First-principles data

Within r²SCAN, CeRu4P12 (Im-3) is found to have a mass per unit volume of 5.80 g/cm3, an energy above the lowest-energy combination of other phases of -16 meV atom⁻¹ and a cohesion energy of 4.88 eV per atom.
Within r²SCAN, La2MoO6 (I-42m) is found to have a mass per unit volume of 5.23 g/cm3 and a cohesion energy of 6.49 eV per atom.
SrSb2SeF (I4/mmm) was studied in r²SCAN+rVV10, where its mass per unit volume equals 5.69 g/cm3, its energy above the lowest-energy combination of other phases equals 24 meV atom⁻¹, its cohesion energy equals 4.00 eV per atom and its N(E_F) equals 0.10 per eV per atom.
monoclinic ferroelectric Sn2P2S6 was studied in r²SCAN+rVV10, where its mass per unit volume equals 3.50 g/cm3, its energy above the lowest-energy combination of other phases equals -26 meV atom⁻¹ and its cohesion energy equals 3.68 eV per atom. When it is measured, the density is 3.56 g/cm³.
CaTeBrF (P21/m) was studied in r²SCAN+rVV10, where its mass per unit volume equals 4.60 g/cm3, its energy above the lowest-energy combination of other phases equals 50 meV atom⁻¹, its cohesion energy equals 4.22 eV per atom and its N(E_F) equals 0.07 per eV per atom.
Within r²SCAN, LiSrP (P6_3/mmc) is found to have a mass per unit volume of 3.13 g/cm3, an energy above the lowest-energy combination of other phases of -69 meV atom⁻¹ and a cohesion energy of 3.41 eV per atom.
PBr3 (R-3) was studied in r²SCAN+D4, where its mass per unit volume equals 3.30 g/cm3. In the lab, PBr3 (Pnma) shows a density of 3.47 g/cm³ (from unit cell).
Within r²SCAN, LiCl (P6_3/mmc) is found to have a mass per unit volume of 2.11 g/cm3, an energy above the lowest-energy combination of other phases of 9 meV atom⁻¹ and a cohesion energy of 3.50 eV per atom. Experimentally, LiCl (Fm-3m) has a density of 2.07 g/cm³ (theoretical density). Experimentally, LiCl (NaCl type, Fm-3m) has a cohesive energy of 3.58 eV per atom.
KNaNb2O6 (Pmc2_1) was studied in r²SCAN, where its mass per unit volume equals 4.49 g/cm3, its energy above the lowest-energy combination of other phases equals 12 meV atom⁻¹ and its cohesion energy equals 5.93 eV per atom. When K0.5Na0.5NbO3 (alloy, monoclinic perovskite) is measured, the density is 4.54 g/cm³ (ceramic, X-ray density, X-ray diffraction).
Within r²SCAN+D3, KrCl2 (Ibam) is found to have a mass per unit volume of 2.34 g/cm3 and an energy above the lowest-energy combination of other phases of 23 meV atom⁻¹.
ScGa(CN2)3 (P-6c2) was studied in r²SCAN, where its mass per unit volume equals 2.87 g/cm3, its energy above the lowest-energy combination of other phases equals 163 meV atom⁻¹ and its cohesion energy equals 5.70 eV per atom.
HfOF2 (R-3m) was studied in r²SCAN, where its mass per unit volume equals 6.09 g/cm3, its energy above the lowest-energy combination of other phases equals 137 meV atom⁻¹ and its cohesion energy equals 6.58 eV per atom.
Th2N2Se (P-3m1) was studied in r²SCAN, where its mass per unit volume equals 9.32 g/cm3, its energy above the lowest-energy combination of other phases equals -305 meV atom⁻¹ and its cohesion energy equals 7.00 eV per atom. In experiments on Th2N2Se (P-3m1), the density is 9.43 g/cm³ (Ce2O2S type, X-ray density, X-ray diffraction).
LiPbF3 (P4mm) was studied in r²SCAN, where its mass per unit volume equals 7.35 g/cm3, its energy above the lowest-energy combination of other phases equals 13 meV atom⁻¹ and its cohesion energy equals 4.20 eV per atom.
Zr4RuCu (I422) was studied in PBEsol, where its mass per unit volume equals 7.83 g/cm3 and its N(E_F) equals 1.13 per eV per atom.
Within r²SCAN+rVV10, Hf3TiN2Cl4 (P3m1) is found to have a mass per unit volume of 7.46 g/cm3, an energy above the lowest-energy combination of other phases of 58 meV atom⁻¹, a cohesion energy of 5.88 eV per atom and a N(E_F) of 0.25 per eV per atom.
Within r²SCAN, Rb3TlF6 (I4/mmm) is found to have a mass per unit volume of 4.22 g/cm3, an energy above the lowest-energy combination of other phases of 103 meV atom⁻¹ and a cohesion energy of 3.51 eV per atom.
Within r²SCAN+rVV10, ZnBeSi2O6 (R-3) is found to have a mass per unit volume of 3.02 g/cm3 and a cohesion energy of 5.93 eV per atom.
Nb6ReRh (Pm-3) was studied in r²SCAN, where its mass per unit volume equals 10.24 g/cm3, its energy above the lowest-energy combination of other phases equals 22 meV atom⁻¹, its cohesion energy equals 6.70 eV per atom and its N(E_F) equals 0.84 per eV per atom.
chalcopyrite ZnSiAs2 (I-42d) was studied in r²SCAN+rVV10, where its mass per unit volume equals 4.75 g/cm3, its energy above the lowest-energy combination of other phases equals -111 meV atom⁻¹ and its cohesion energy equals 3.42 eV per atom. Experiment gives ZnSiAs2 (I-42d) a density of 4.7 g/cm³ (chalcopyrite).
Within r²SCAN+rVV10, Pb2InSe2Cl (P6_3mc) is found to have a mass per unit volume of 6.69 g/cm3 and a cohesion energy of 3.34 eV per atom.
Within r²SCAN, Mo2SbS2 (P21/m) is found to have a mass per unit volume of 6.53 g/cm3, an energy above the lowest-energy combination of other phases of -7 meV atom⁻¹, a cohesion energy of 4.55 eV per atom and a N(E_F) of 0.36 per eV per atom.
Within r²SCAN+rVV10, Ba3NbSb3O (Pnma) is found to have a mass per unit volume of 5.09 g/cm3, an energy above the lowest-energy combination of other phases of 54 meV atom⁻¹ and a cohesion energy of 4.56 eV per atom.
MgRh2Ge (Fm-3m) was studied in r²SCAN, where its mass per unit volume equals 9.07 g/cm3, its cohesion energy equals 4.76 eV per atom and its N(E_F) equals 0.273 per eV per atom.
Ca(ClO2)2 (Ccce) was studied in r²SCAN, where its mass per unit volume equals 2.83 g/cm3, its energy above the lowest-energy combination of other phases equals 262 meV atom⁻¹ and its cohesion energy equals 3.22 eV per atom. In the lab, Ca(ClO2)2 (phase not stated) shows a density of 2.71 g/cm³ (298 K).
NiIr3Be2 (Cmcm) was studied in r²SCAN, where its mass per unit volume equals 15.79 g/cm3, its energy above the lowest-energy combination of other phases equals 72 meV atom⁻¹, its cohesion energy equals 5.93 eV per atom and its N(E_F) equals 0.59 per eV per atom.
Within r²SCAN+rVV10, TcP2 (Pnnm) is found to have a mass per unit volume of 5.91 g/cm3, an energy above the lowest-energy combination of other phases of 118 meV atom⁻¹, a cohesion energy of 5.04 eV per atom and a N(E_F) of 0.53 per eV per atom.
Within r²SCAN+rVV10, Mg6Al6Ge4S19 (Pm) is found to have a mass per unit volume of 2.72 g/cm3, an energy above the lowest-energy combination of other phases of 57 meV atom⁻¹ and a cohesion energy of 4.25 eV per atom.
Within r²SCAN+D4, NbSeBr (R3m) is found to have a mass per unit volume of 5.81 g/cm3 and an energy above the lowest-energy combination of other phases of 5 meV atom⁻¹.
Zr4Ni4Pb3Bi (I-42m) was studied in r²SCAN, where its mass per unit volume equals 9.95 g/cm3, its energy above the lowest-energy combination of other phases equals 4 meV atom⁻¹, its cohesion energy equals 4.83 eV per atom and its N(E_F) equals 0.28 per eV per atom.
Ca3SnSe4 (Pm-3m) was studied in r²SCAN+rVV10, where its mass per unit volume equals 4.41 g/cm3, its energy above the lowest-energy combination of other phases equals 14 meV atom⁻¹ and its cohesion energy equals 4.47 eV per atom.
Within r²SCAN+rVV10, Sr2CoH6I (R3m) is found to have a mass per unit volume of 3.98 g/cm3, an energy above the lowest-energy combination of other phases of 18 meV atom⁻¹ and a cohesion energy of 3.19 eV per atom.